Relaxed structures from a DFT study of Mo substituting for Ni at the Σ5 (310)[001] symmetric tilt grain boundary in fluorite NiSi2

They can include metastable forms and reference structures, such as a clean host or a free molecule. Learned potentials proposed many of the starting structures, and made any amorphous part.

A periodic cell (1 Mo, 55 Ni and 112 Si atoms), relaxed in r2SCAN with the first 26 atoms held:
168
Lattice="5.3861 8.5162 0 -5.3861 8.5162 0 0 0 24.5604" pbc="T T T"
Ni -2.555 5.174 0.981
Ni 2.831 5.174 0.981
Si -3.897 9 1.099
Si 1.489 9.001 1.099
Si -1.43 9.138 1.162
Si 3.956 9.138 1.162
Ni 0.074 2.162 1.95
Ni 0.074 10.678 1.95
Ni -0.148 6.167 22.592
Ni -0.148 14.683 22.592
Si -3.992 10.443 22.722
Si 1.394 10.443 22.722
Si -1.388 10.543 22.737
Si 3.998 10.544 22.737
Si -1.474 4.523 23.595
Si -1.474 13.039 23.595
Si 1.407 4.787 23.678
Ni -2.56 8.873 23.684
Ni 2.826 8.874 23.684
Si 1.407 13.303 23.678
Ni -4.142 7.049 24.383
Si -1.248 7.027 24.362
Ni 1.244 7.049 24.383
Si 4.138 7.027 24.362
Si 0.133 2.947 24.469
Si 0.133 11.463 24.469
Si 1.451 6.648 2.03
Si -3.94 6.651 2.028
Si -1.273 6.646 2.139
Si 4.11 6.649 2.135
Si -1.262 3.991 2.619
Si 1.487 3.991 2.636
Si -1.278 12.508 2.628
Si 1.499 12.507 2.64
Ni -2.586 8.306 3.015
Ni 2.802 8.293 3.025
Ni 0.109 14.227 3.649
Ni 0.124 5.708 3.652
Si -3.951 10.016 3.681
Si -1.22 10.004 3.712
Si 1.453 10.012 3.677
Si 4.178 9.991 3.71
Ni -2.585 11.722 4.494
Ni 2.855 11.707 4.477
Si -3.942 7.397 4.579
Si -1.198 7.424 4.604
Si 1.455 7.386 4.605
Si 4.171 7.418 4.633
Si -1.191 4.848 5.335
Si 1.477 4.871 5.346
Si -1.233 13.386 5.33
Si 1.507 13.371 5.276
Ni 0.134 0.605 5.422
Ni 0.148 9.122 5.42
Si -1.21 2.318 6.209
Ni -2.555 6.519 6.227
Si -3.881 10.818 6.216
Si -1.216 10.827 6.151
Si 1.528 10.82 6.166
Ni 2.814 6.538 6.308
Ni 0.18 12.519 6.926
Ni 0.176 4.007 7.048
Si -1.186 8.199 7.088
Si 1.468 8.246 7.115
Si -3.875 8.254 7.056
Si 4.167 8.273 7.109
Ni -2.505 9.889 7.848
Si -1.201 5.673 7.91
Ni 2.825 9.971 7.912
Si -1.144 14.199 7.929
Si 1.46 14.23 7.881
Si 1.585 5.615 8.075
Si -1.106 11.531 8.558
Si -1.231 3.205 8.71
Si 1.484 11.696 8.689
Ni 0.173 15.989 8.727
Si 1.572 3.132 8.767
Ni 0.12 7.336 8.787
Ni -2.602 4.879 9.564
Si 1.43 9.081 9.575
Si -3.883 9.167 9.594
Si -1.234 9.097 9.726
Si 4.111 9.182 9.727
Mo -2.132 13.148 10.011
Ni 0.112 2.361 10.306
Ni 0.138 10.86 10.342
Si 4.172 6.811 10.422
Si 1.489 6.455 10.514
Si -3.946 6.607 10.48
Si -1.361 6.644 10.475
Si 1.486 12.617 11.299
Si -1.402 3.81 11.381
Ni 2.633 8.201 11.357
Ni -2.732 8.305 11.426
Si 1.403 3.932 11.454
Si 1.715 10.242 11.894
Si -1.461 11.654 11.902
Si -4.314 10.017 12.145
Ni 4.065 10.074 12.101
Si -0.305 13.93 12.107
Si -0.13 5.62 12.221
Ni -0.381 9.668 12.605
Si 1.228 7.967 13.32
Si 3.807 8.051 13.35
Ni 2.592 11.941 13.306
Si -4.012 7.913 13.419
Si -1.556 7.94 13.47
Ni -3.045 11.906 13.499
Ni -0.166 14.861 14.159
Ni -0.149 6.315 14.298
Si 1.118 10.428 14.289
Si 3.896 10.397 14.331
Si -1.557 10.43 14.359
Si -4.208 10.312 14.493
Si -1.563 13.055 14.949
Si 1.23 13.057 14.896
Si -1.511 4.506 14.974
Si 1.155 4.535 15.072
Ni 2.481 8.754 15.214
Ni -2.844 8.707 15.326
Si 3.883 7.046 15.913
Ni -0.154 11.362 15.943
Ni -0.177 2.763 16.015
Si -4.225 6.99 15.966
Si -1.471 7.03 16.003
Si 1.185 7.043 15.987
Ni -2.84 5.318 16.785
Ni 2.558 5.353 16.818
Si 3.867 9.589 16.849
Si -4.199 9.595 16.939
Si -1.453 9.631 16.867
Si 1.174 9.629 16.861
Si -1.51 3.65 17.637
Si 1.229 3.647 17.618
Si -1.482 12.189 17.625
Si 1.215 12.161 17.61
Ni -0.139 7.915 17.719
Ni -0.177 16.403 17.681
Si -1.5 6.207 18.488
Si 1.233 6.231 18.512
Si 3.887 6.2 18.51
Ni 2.56 10.468 18.545
Si 1.22 14.728 18.486
Ni -2.793 10.488 18.553
Ni -0.12 4.512 19.279
Ni -0.114 13.019 19.296
Si -4.166 8.764 19.368
Si -1.452 8.783 19.408
Si 1.226 8.763 19.392
Si 3.92 8.774 19.388
Si -1.435 2.824 20.185
Si 1.238 2.848 20.203
Ni -2.836 7.093 20.198
Ni 2.558 7.092 20.225
Si -1.425 11.339 20.203
Si 1.234 11.356 20.204
Ni -0.063 1.129 21.044
Si -1.466 5.377 20.975
Si 1.23 5.354 20.994
Si -1.464 13.89 20.981
Si 1.232 13.873 20.992
Ni -0.058 9.643 21.066
Ni -2.786 12.222 21.842
Ni 2.603 12.222 21.837
Si -1.434 7.939 21.874
Si 3.958 7.944 21.88
Si -4.091 7.915 22.088
Si 1.297 7.916 22.092

A periodic cell (1 Mo, 55 Ni and 112 Si atoms), relaxed in r2SCAN with the first 26 atoms held:
168
Lattice="5.3861 8.5162 0 -5.3861 8.5162 0 0 0 24.5604" pbc="T T T"
Ni -2.555 5.174 0.981
Ni 2.831 5.174 0.981
Si -3.897 9 1.099
Si 1.489 9.001 1.099
Si -1.43 9.138 1.162
Si 3.956 9.138 1.162
Ni 0.074 2.162 1.95
Ni 0.074 10.678 1.95
Ni -0.148 6.167 22.592
Ni -0.148 14.683 22.592
Si -3.992 10.443 22.722
Si 1.394 10.443 22.722
Si -1.388 10.543 22.737
Si 3.998 10.544 22.737
Si -1.474 4.523 23.595
Si -1.474 13.039 23.595
Si 1.407 4.787 23.678
Ni -2.56 8.873 23.684
Ni 2.826 8.874 23.684
Si 1.407 13.303 23.678
Ni -4.142 7.049 24.383
Si -1.248 7.027 24.362
Ni 1.244 7.049 24.383
Si 4.138 7.027 24.362
Si 0.133 2.947 24.469
Si 0.133 11.463 24.469
Si -3.958 6.641 2.028
Si 1.434 6.65 2.017
Si -1.307 6.674 2.127
Si 4.088 6.659 2.136
Si -1.304 3.987 2.627
Si 1.465 3.995 2.627
Si -1.295 12.503 2.625
Si 1.458 12.511 2.628
Ni -2.62 8.311 3.014
Ni 2.783 8.302 3.017
Ni 0.077 5.724 3.609
Ni 0.077 14.225 3.646
Si -3.984 10.003 3.678
Si -1.25 10.008 3.705
Si 1.408 9.996 3.678
Si 4.127 10.017 3.709
Ni -2.615 11.71 4.488
Ni 2.743 11.711 4.491
Si -3.997 7.414 4.574
Si -1.26 7.418 4.608
Si 1.408 7.395 4.57
Si 4.133 7.417 4.63
Si -1.301 4.88 5.26
Si 1.423 4.876 5.268
Si -1.286 13.381 5.314
Si 1.402 13.372 5.325
Ni 0.081 0.611 5.42
Ni 0.101 9.103 5.405
Si -1.309 2.3 6.192
Ni -2.654 6.541 6.237
Si -3.935 10.807 6.164
Si -1.272 10.798 6.183
Si 1.421 10.821 6.195
Ni 2.754 6.535 6.267
Ni 0.05 4.03 6.889
Ni 0.039 12.522 7.006
Si -3.997 8.241 7.121
Si -1.259 8.216 7.078
Si 1.405 8.234 7.106
Si 4.099 8.268 7.101
Si -1.302 5.665 7.883
Si 1.382 5.657 7.907
Ni -2.558 9.873 7.883
Ni 2.749 9.929 7.903
Si 1.349 14.222 7.892
Si -1.328 14.163 7.956
Si 1.461 3.106 8.482
Si -1.311 3.176 8.635
Si -1.274 11.625 8.725
Si 1.413 11.653 8.682
Ni 0.033 7.35 8.76
Ni -0.015 15.903 8.782
Ni -2.701 4.846 9.532
Ni 2.671 4.717 9.617
Si 1.416 9.039 9.598
Si -3.993 9.107 9.644
Si -1.3 9.087 9.794
Si 4.089 9.187 9.823
Ni 0.152 10.819 10.33
Si -1.386 6.537 10.417
Si 3.957 6.561 10.433
Mo 0.268 2.655 10.476
Si 1.333 6.461 10.476
Si -4.019 6.552 10.457
Si 1.371 12.527 11.302
Ni -2.713 8.099 11.434
Ni 2.536 8.081 11.418
Si -1.323 12.259 11.422
Si -1.654 3.834 11.453
Si 1.702 4.195 11.683
Ni 3.825 10.073 12.009
Ni -1.265 10.023 12.142
Si 1.384 10.034 12.061
Si -3.639 10.118 12.064
Si -0.206 5.51 12.239
Si -0.103 14.159 12.206
Ni 2.48 11.916 13.343
Si -1.444 8.01 13.421
Si 3.91 8.088 13.379
Si 1.423 7.892 13.46
Si -3.927 7.968 13.454
Ni -2.595 11.936 13.481
Ni -0.042 14.934 14.249
Ni -0.052 6.32 14.277
Si 3.971 10.395 14.267
Si -1.332 10.326 14.393
Si 1.263 10.346 14.427
Si -4.033 10.358 14.408
Si -1.462 4.51 14.951
Si 1.356 4.524 14.978
Si -1.353 13.08 15.041
Si 1.286 13.078 14.967
Ni -2.718 8.71 15.341
Ni 2.614 8.733 15.306
Ni -0.061 2.792 15.907
Si -4.098 7.026 16.01
Si -1.38 7.001 16.006
Si 1.276 7.016 16.016
Si 3.987 7.042 15.974
Ni -0.027 11.322 16.018
Ni -2.756 5.31 16.815
Ni 2.644 5.333 16.831
Si -4.12 9.603 16.901
Si -1.37 9.621 16.908
Si 1.283 9.602 16.937
Si 4.003 9.624 16.861
Si -1.404 3.634 17.599
Si 1.29 3.643 17.596
Si -1.417 12.166 17.634
Ni -0.067 7.899 17.74
Si 1.322 12.154 17.655
Ni -0.077 16.415 17.714
Si -1.436 6.205 18.509
Si 1.3 6.207 18.515
Si -1.431 14.731 18.522
Si 1.29 14.721 18.503
Ni -2.756 10.482 18.554
Ni 2.668 10.469 18.57
Ni -0.064 4.497 19.273
Ni -0.064 13.017 19.295
Si -4.108 8.771 19.392
Si -1.414 8.771 19.404
Si 1.291 8.77 19.406
Si 3.987 8.762 19.406
Si -1.378 2.829 20.21
Si 1.275 2.835 20.201
Ni -2.794 7.089 20.215
Ni 2.599 7.089 20.231
Si -1.394 11.348 20.204
Si 1.284 11.351 20.199
Si -1.435 5.362 20.968
Si 1.258 5.357 21
Si -1.436 13.877 20.978
Si 1.26 13.878 21.006
Ni -0.027 1.124 21.063
Ni -0.034 9.649 21.055
Ni -2.771 12.22 21.843
Ni 2.619 12.22 21.842
Si -1.41 7.949 21.883
Si 3.98 7.951 21.889
Si -4.072 7.907 22.09
Si 1.312 7.909 22.09

A periodic cell (56 Ni and 112 Si atoms), relaxed in r2SCAN with the first 26 atoms held:
168
Lattice="5.3861 8.5162 0 -5.3861 8.5162 0 0 0 24.5604" pbc="T T T"
Ni -2.555 5.174 0.981
Ni 2.831 5.174 0.981
Si -3.897 9 1.099
Si 1.489 9.001 1.099
Si -1.43 9.138 1.162
Si 3.956 9.138 1.162
Ni 0.074 2.162 1.95
Ni 0.074 10.678 1.95
Ni -0.148 6.167 22.592
Ni -0.148 14.683 22.592
Si -3.992 10.443 22.722
Si 1.394 10.443 22.722
Si -1.388 10.543 22.737
Si 3.998 10.544 22.737
Si -1.474 4.523 23.595
Si -1.474 13.039 23.595
Si 1.407 4.787 23.678
Ni -2.56 8.873 23.684
Ni 2.826 8.874 23.684
Si 1.407 13.303 23.678
Ni -4.142 7.049 24.383
Si -1.248 7.027 24.362
Ni 1.244 7.049 24.383
Si 4.138 7.027 24.362
Si 0.133 2.947 24.469
Si 0.133 11.463 24.469
Si -3.954 6.64 2.027
Si 1.431 6.638 2.029
Si -1.293 6.655 2.139
Si 4.091 6.654 2.137
Si -1.296 3.981 2.63
Si 1.47 3.988 2.633
Si -1.297 12.496 2.627
Si 1.472 12.502 2.635
Ni -2.608 8.301 3.02
Ni 2.778 8.299 3.019
Ni 0.085 14.215 3.645
Ni 0.085 5.7 3.654
Si -3.98 9.995 3.69
Si -1.244 10.002 3.715
Si 1.407 9.994 3.69
Si 4.142 10 3.716
Ni -2.617 11.703 4.492
Ni 2.774 11.699 4.502
Si -3.979 7.391 4.58
Si -1.248 7.409 4.622
Si 1.408 7.393 4.583
Si 4.139 7.405 4.621
Si -1.269 4.846 5.323
Si 1.428 4.843 5.323
Si -1.271 13.362 5.313
Si 1.428 13.36 5.313
Ni 0.092 0.581 5.434
Ni 0.093 9.105 5.438
Si -1.283 2.276 6.204
Si -3.931 10.797 6.199
Si -1.285 10.803 6.196
Si 1.459 10.8 6.208
Ni -2.628 6.521 6.256
Ni 2.765 6.524 6.26
Ni 0.08 3.965 6.999
Ni 0.076 12.496 6.988
Si -3.966 8.223 7.111
Si -1.267 8.221 7.109
Si 1.42 8.218 7.106
Si 4.125 8.224 7.117
Si -1.27 5.63 7.897
Si 1.41 5.633 7.904
Ni -2.593 9.906 7.901
Ni 2.792 9.904 7.928
Si -1.26 14.158 7.906
Si 1.401 14.163 7.904
Si -1.257 3.117 8.724
Si 1.442 3.1 8.704
Si -1.239 11.595 8.72
Si 1.427 11.621 8.678
Ni 0.043 7.313 8.757
Ni 0.059 15.86 8.787
Ni 2.791 4.749 9.539
Ni -2.623 4.779 9.546
Si 1.391 9.005 9.592
Si -3.944 9.066 9.617
Si -1.296 9.077 9.756
Si 4.08 9.08 9.771
Ni 0.141 2.315 10.336
Ni 0.139 10.777 10.346
Si 1.4 6.405 10.438
Si -3.934 6.494 10.449
Si 4.001 6.5 10.424
Si -1.37 6.553 10.463
Si 1.403 12.485 11.268
Si -1.443 3.733 11.371
Si 1.542 3.898 11.365
Ni 2.597 8.05 11.366
Ni -2.744 8.181 11.396
Si -1.323 12.256 11.362
Si 1.567 10.026 11.955
Si -4.433 9.795 12.143
Ni 4.003 9.975 12.053
Si -0.088 5.498 12.195
Si -0.026 14.227 12.161
Ni 2.522 11.881 13.249
Ni -2.614 12.05 13.325
Si 1.388 7.928 13.391
Si 3.897 8.025 13.357
Si -1.421 8.101 13.371
Si -3.868 7.869 13.454
Ni -0.082 12.366 13.565
Ni -0.062 6.357 14.224
Si -1.369 10.345 14.212
Si 1.227 10.324 14.328
Si 3.928 10.42 14.284
Si -3.94 10.495 14.331
Ni -0.029 14.923 14.259
Si -1.447 4.55 14.886
Si 1.341 4.583 14.913
Si 1.415 13.13 15.038
Si -1.511 13.168 15.087
Ni 2.6 8.737 15.261
Ni -2.767 8.765 15.299
Ni -0.052 2.833 15.856
Si -4.107 7.07 16.018
Si -1.386 7.072 15.963
Si 1.239 7.052 15.997
Si 3.978 7.067 15.975
Ni -0.057 11.342 15.953
Ni -2.724 5.363 16.811
Ni 2.596 5.377 16.846
Si -1.39 9.665 16.846
Si 3.995 9.654 16.816
Si -4.136 9.645 16.864
Si 1.26 9.638 16.879
Si -1.39 3.67 17.579
Si 1.269 3.671 17.588
Si -1.428 12.192 17.603
Si 1.304 12.188 17.606
Ni -0.085 7.945 17.712
Ni -0.095 16.452 17.7
Si -1.427 6.243 18.509
Si 3.939 6.244 18.516
Si 1.269 6.251 18.519
Ni -2.765 10.51 18.525
Ni 2.66 10.505 18.517
Si 1.285 14.753 18.491
Ni -0.07 4.519 19.274
Ni -0.069 13.041 19.266
Si -4.113 8.798 19.374
Si -1.426 8.801 19.384
Si 1.287 8.803 19.377
Si 3.971 8.792 19.392
Si -1.388 2.844 20.192
Si 1.271 2.852 20.191
Ni -2.801 7.108 20.206
Ni 2.588 7.114 20.225
Si -1.395 11.363 20.187
Si 1.279 11.366 20.178
Si -1.444 5.375 20.967
Si 1.259 5.369 20.998
Ni -0.034 9.66 21.042
Si -1.44 13.892 20.968
Si 1.258 13.886 20.995
Ni -0.034 1.14 21.051
Ni -2.768 12.224 21.837
Ni 2.614 12.222 21.834
Si -1.408 7.958 21.875
Si 3.981 7.958 21.883
Si -4.077 7.914 22.085
Si 1.308 7.917 22.09

A slab (1 Mo, 55 Ni and 112 Si atoms), relaxed in r2SCAN with the first 26 atoms held:
168
Lattice="5.3861 8.5162 0 -5.3861 8.5162 0 0 0 37.64" pbc="T T F"
Ni -0.23 6.217 18.13
Ni -0.23 14.733 18.13
Si -4.056 10.479 18.212
Si 1.33 10.479 18.212
Si -1.439 10.577 18.234
Si 3.947 10.577 18.234
Si -1.525 4.531 19.101
Si -1.525 13.046 19.101
Si 1.354 4.805 19.171
Ni -2.628 8.946 19.198
Ni 2.758 8.946 19.198
Si 1.354 13.321 19.171
Ni -4.043 7.02 19.839
Si -1.496 6.996 19.829
Ni 1.343 7.019 19.839
Si 3.89 6.996 19.829
Si 0.082 2.97 19.974
Si 0.082 11.487 19.974
Ni -2.606 5.163 21.07
Ni 2.78 5.162 21.07
Si -3.947 8.991 21.174
Si 1.439 8.991 21.174
Si -1.452 9.127 21.224
Si 3.934 9.127 21.224
Ni 0.034 2.175 22.011
Ni 0.034 10.691 22.011
Si 2.554 4.213 6.509
Si 2.554 12.725 6.508
Si 1.259 2.433 7.277
Si 1.259 10.947 7.277
Si -0.976 11.736 7.65
Si -0.974 3.223 7.652
Si 0.849 4.916 8.061
Si 0.848 13.429 8.06
Ni -0.115 0.997 8.221
Ni -0.115 9.512 8.221
Si -4.034 7.881 8.911
Si -1.599 7.872 8.908
Si 1.353 7.88 8.911
Si 3.788 7.873 8.908
Ni -2.833 12.04 9.004
Ni 2.552 12.039 9.004
Ni -0.075 6.22 9.739
Ni -0.075 14.737 9.739
Si -4.157 10.375 9.834
Si -1.478 10.367 9.805
Si 1.229 10.375 9.834
Si 3.908 10.367 9.806
Si -1.467 4.526 10.548
Si -1.467 13.042 10.549
Si 1.225 4.484 10.595
Si 1.224 13 10.595
Ni -2.824 8.77 10.792
Ni 2.562 8.77 10.792
Si -1.449 7.044 11.4
Si 3.937 7.044 11.4
Si -4.188 7.052 11.441
Si 1.198 7.052 11.441
Ni -0.122 2.788 11.506
Ni -0.122 11.304 11.505
Ni -2.82 5.38 12.317
Ni 2.566 5.38 12.318
Si -4.181 9.619 12.387
Si -1.467 9.635 12.374
Si 1.206 9.618 12.387
Si 3.919 9.635 12.374
Si -1.484 3.673 13.129
Si 1.234 3.671 13.15
Si -1.484 12.189 13.129
Si 1.234 12.187 13.149
Ni -0.151 7.905 13.173
Ni -0.151 16.421 13.174
Si -1.509 6.244 14.02
Si 1.221 6.243 14.004
Si 3.877 6.244 14.021
Si 1.221 14.759 14.004
Ni -2.816 10.508 14.058
Ni 2.571 10.508 14.058
Ni -0.133 4.535 14.801
Ni -0.133 13.05 14.8
Si -4.182 8.797 14.866
Si -1.474 8.794 14.881
Si 1.204 8.797 14.866
Si 3.912 8.794 14.881
Si -1.454 2.858 15.702
Si 1.208 2.864 15.707
Ni -2.866 7.133 15.728
Ni 2.52 7.133 15.729
Si -1.455 11.375 15.702
Si 1.209 11.38 15.707
Ni -0.098 1.148 16.546
Si -1.501 5.409 16.483
Si 1.181 5.406 16.518
Ni -0.098 9.664 16.544
Si -1.5 13.925 16.483
Si 1.181 13.921 16.519
Ni -2.832 12.258 17.337
Ni 2.556 12.257 17.337
Si -1.475 7.994 17.391
Si 3.91 7.993 17.392
Si -4.136 7.938 17.601
Si 1.25 7.939 17.601
Si -4.006 6.659 22.078
Si 1.39 6.66 22.083
Si -1.314 6.677 22.178
Si 4.087 6.678 22.172
Si -1.341 3.99 22.694
Si 1.436 3.995 22.694
Si -1.326 12.518 22.694
Si 1.423 12.524 22.697
Ni -2.656 8.31 23.083
Ni 2.752 8.31 23.082
Ni 0.05 5.694 23.69
Si 1.376 10.012 23.74
Ni 0.051 14.236 23.714
Si -4.013 10.017 23.763
Si -1.287 10.016 23.765
Si 4.101 10.02 23.786
Ni -2.627 11.725 24.534
Ni 2.713 11.724 24.532
Si 1.366 7.394 24.629
Si -4.019 7.413 24.654
Si -1.27 7.406 24.658
Si 4.116 7.427 24.678
Si -1.281 4.834 25.372
Si 1.374 4.834 25.378
Si -1.283 13.361 25.388
Si 1.377 13.358 25.392
Ni 0.054 0.648 25.533
Ni 0.055 9.124 25.451
Si -1.39 2.354 26.235
Si 1.485 2.354 26.236
Ni -2.625 6.481 26.264
Ni 2.717 6.484 26.263
Si -1.307 10.819 26.28
Si 1.402 10.82 26.281
Ni 0.044 4.001 27.08
Si -3.894 8.174 27.096
Si -1.311 8.238 27.115
Si 1.41 8.238 27.113
Si 3.992 8.176 27.101
Ni 0.045 12.493 27.088
Ni -2.606 9.914 27.933
Ni 2.708 9.916 27.933
Si -1.319 5.666 27.986
Si 1.413 5.664 27.983
Si -1.293 14.173 27.97
Si 1.389 14.171 27.971
Mo 0.051 1.538 28.31
Ni 0.048 7.362 28.648
Ni 0.049 15.881 28.634
Si -1.295 11.658 28.915
Si 1.394 11.66 28.91
Si -1.463 3.27 28.95
Si 1.565 3.266 28.952
Ni -2.699 4.915 29.669
Ni 2.794 4.916 29.664
Si -3.862 8.876 29.829
Si 1.374 8.95 29.776
Si 3.966 8.881 29.835
Si -1.274 8.952 29.786
Ni 0.053 10.644 30.343
Si -1.105 6.379 30.491
Si 1.207 6.385 30.493
Si -1.12 14.96 30.506
Si 1.209 14.959 30.514
Ni -2.593 7.831 31.206
Ni 2.689 7.841 31.209

A slab (1 Mo, 55 Ni and 112 Si atoms), relaxed in r2SCAN with the first 26 atoms held:
168
Lattice="5.3861 8.5162 0 -5.3861 8.5162 0 0 0 37.64" pbc="T T F"
Ni -0.23 6.217 18.13
Ni -0.23 14.733 18.13
Si -4.056 10.479 18.212
Si 1.33 10.479 18.212
Si -1.439 10.577 18.234
Si 3.947 10.577 18.234
Si -1.525 4.531 19.101
Si -1.525 13.046 19.101
Si 1.354 4.805 19.171
Ni -2.628 8.946 19.198
Ni 2.758 8.946 19.198
Si 1.354 13.321 19.171
Ni -4.043 7.02 19.839
Si -1.496 6.996 19.829
Ni 1.343 7.019 19.839
Si 3.89 6.996 19.829
Si 0.082 2.97 19.974
Si 0.082 11.487 19.974
Ni -2.606 5.163 21.07
Ni 2.78 5.162 21.07
Si -3.947 8.991 21.174
Si 1.439 8.991 21.174
Si -1.452 9.127 21.224
Si 3.934 9.127 21.224
Ni 0.034 2.175 22.011
Ni 0.034 10.691 22.011
Si 2.554 4.212 6.508
Si 2.554 12.727 6.507
Si 1.258 2.434 7.277
Si 1.259 10.949 7.277
Si -0.975 3.223 7.651
Si -0.975 11.739 7.651
Si 0.849 4.917 8.06
Si 0.85 13.432 8.06
Ni -0.115 0.998 8.221
Ni -0.115 9.513 8.221
Si -4.034 7.881 8.911
Si -1.599 7.873 8.908
Si 1.353 7.881 8.911
Si 3.788 7.874 8.908
Ni -2.833 12.041 9.004
Ni 2.553 12.04 9.004
Ni -0.075 6.221 9.739
Ni -0.075 14.738 9.738
Si -4.157 10.376 9.834
Si -1.478 10.368 9.805
Si 1.229 10.376 9.834
Si 3.908 10.368 9.806
Si -1.467 4.527 10.549
Si -1.467 13.043 10.548
Si 1.225 4.485 10.595
Si 1.224 13.001 10.595
Ni -2.824 8.771 10.792
Ni 2.562 8.771 10.792
Si -1.449 7.045 11.4
Si 3.937 7.045 11.4
Si -4.188 7.053 11.441
Si 1.199 7.053 11.441
Ni -0.122 2.789 11.505
Ni -0.122 11.305 11.505
Ni -2.82 5.381 12.317
Ni 2.567 5.381 12.317
Si -4.181 9.619 12.386
Si -1.467 9.635 12.374
Si 1.205 9.619 12.387
Si 3.919 9.636 12.374
Si -1.484 3.674 13.128
Si 1.234 3.671 13.149
Si -1.484 12.19 13.129
Si 1.234 12.187 13.149
Ni -0.151 7.905 13.173
Ni -0.151 16.422 13.174
Si -1.508 6.243 14.02
Si 1.221 6.243 14.004
Si 3.877 6.244 14.02
Si 1.221 14.759 14.003
Ni -2.816 10.508 14.058
Ni 2.57 10.508 14.058
Ni -0.133 4.534 14.8
Ni -0.133 13.051 14.8
Si -4.182 8.797 14.866
Si -1.473 8.794 14.881
Si 1.204 8.797 14.866
Si 3.912 8.794 14.881
Si -1.454 2.859 15.702
Si 1.208 2.864 15.707
Ni -2.866 7.133 15.728
Ni 2.519 7.133 15.729
Si -1.454 11.375 15.702
Si 1.208 11.38 15.707
Ni -0.098 1.148 16.545
Si -1.5 5.408 16.483
Si 1.181 5.405 16.519
Ni -0.098 9.664 16.544
Si -1.5 13.925 16.483
Si 1.182 13.922 16.519
Ni -2.83 12.258 17.336
Ni 2.556 12.258 17.337
Si -1.475 7.994 17.391
Si 3.91 7.993 17.392
Si -4.136 7.938 17.6
Si 1.25 7.939 17.602
Si -3.997 6.661 22.079
Si 1.381 6.653 22.088
Si -1.298 6.667 22.182
Si 4.077 6.68 22.174
Si -1.332 3.993 22.698
Si 1.429 3.997 22.699
Si -1.336 12.511 22.701
Si 1.432 12.517 22.704
Ni -2.633 8.309 23.075
Ni 2.732 8.311 23.076
Ni 0.052 5.696 23.725
Si -3.999 10.023 23.735
Ni 0.051 14.229 23.696
Si -1.285 10.021 23.782
Si 1.375 10.019 23.758
Si 4.09 10.027 23.76
Ni -2.654 11.727 24.544
Ni 2.742 11.729 24.544
Si -4.013 7.41 24.629
Si 1.367 7.411 24.646
Si -1.269 7.425 24.672
Si 4.112 7.424 24.657
Ni 0.058 0.624 25.43
Si -1.282 4.846 25.418
Si 1.38 4.844 25.422
Si -1.297 13.379 25.375
Si 1.392 13.378 25.378
Ni 0.054 9.139 25.498
Si -1.316 2.315 26.263
Si 1.416 2.316 26.266
Ni -2.646 6.536 26.282
Ni 2.74 6.535 26.282
Si -1.314 10.855 26.264
Si 1.411 10.855 26.265
Ni 0.047 3.958 27.112
Si -3.947 8.283 27.091
Si 4.05 8.282 27.093
Ni 0.045 12.537 27.056
Si -1.299 8.244 27.173
Si 1.398 8.243 27.169
Si -1.361 5.713 27.94
Si 1.459 5.714 27.942
Ni -2.62 9.947 27.913
Ni 2.723 9.945 27.909
Si -1.267 14.225 27.978
Si 1.363 14.222 27.977
Ni 0.05 15.973 28.63
Ni 0.049 7.389 28.779
Si -1.29 11.679 28.84
Si 1.389 11.678 28.832
Si -1.438 3.051 28.961
Si 1.534 3.053 28.954
Ni -2.73 4.895 29.614
Ni 2.827 4.897 29.615
Mo 0.048 4.85 29.729
Si -1.281 9.084 29.748
Si 1.381 9.082 29.739
Si -4.104 9.185 29.721
Si 4.209 9.191 29.727
Ni 0.053 10.759 30.334
Si -4.113 6.567 30.484
Si -1.175 15.085 30.479
Si -1.408 6.569 30.687
Si 1.5 6.573 30.684
Ni -2.749 8.216 31.147
Ni 2.846 8.217 31.144
